First-principles data

We ran r2SCAN+rVV10 on orthorhombic ZnYCsTe₃ [#63] and found that its total magnetic moment per atom is 0.00 Bohr magnetons per atom.

When hexagonal Cr₂SeCl₂ [#194] is calculated with r2SCAN+rVV10 (remark: the magnetic order is undecided), the total magnetic moment per atom is 1.60 Bohr magnetons per atom.

We ran r2SCANh on monoclinic KSeO₂F (potassium fluoroselenite) [#9] and found that its total magnetic moment per atom is 0.00 Bohr magnetons per atom.

We ran r2SCAN meta-GGA on tetragonal Tc₂YSi₂B [#123] and found that its total magnetic moment per atom is 0.00 Bohr magnetons per atom.

We ran r2SCAN meta-GGA on tetragonal TiYGeH [#139] (remark: the magnetic order is undecided) and found that its total magnetic moment per atom is 0.20 Bohr magnetons per atom.

We ran r2SCAN+rVV10 on AgAlSn2P4 [I-4] and found that its total magnetic moment per atom is 0.00 Bohr magnetons per atom.

We ran r2SCAN+D4 on 1T-Sc₂CCl₂ and found that its total magnetic moment per atom is 0.00 Bohr magnetons per atom.

We ran r2SCAN meta-GGA on tetragonal Co₂ScB₂ [#139] and found that its total magnetic moment per atom is 0.00 Bohr magnetons per atom.

When orthorhombic LuLaSe₃ [#63] is calculated with rev-vdW-DF2, the total magnetic moment per atom is 0.00 Bohr magnetons per atom.

When orthorhombic Bi₂RbF₇ [#59] is calculated with r2SCAN meta-GGA, the total magnetic moment per atom is 0.00 Bohr magnetons per atom.

We ran r2SCAN meta-GGA on rhombohedral TaTiCa₂N₄ [#166] and found that its total magnetic moment per atom is 0.00 Bohr magnetons per atom.

We ran r2SCAN meta-GGA on orthorhombic ordered NaZnAs₀.₅P₀.₅ [#59] and found that its total magnetic moment per atom is 0.00 Bohr magnetons per atom.

We ran r2SCAN meta-GGA on ZnInGaSe4 [R3m] and found that its total magnetic moment per atom is 0.00 Bohr magnetons per atom.

When triclinic In₂CuSi₂As₅ [#1] is calculated with HSE06 hybrid DFT, the total magnetic moment per atom is 0.00 Bohr magnetons per atom.

When hexagonal TiC (titanium monocarbide) [#194] is calculated with r2SCAN meta-GGA, the total magnetic moment per atom is 0.00 Bohr magnetons per atom.

When hexagonal SnAlSr [#186] is calculated with r2SCAN meta-GGA, the total magnetic moment per atom is 0.00 Bohr magnetons per atom.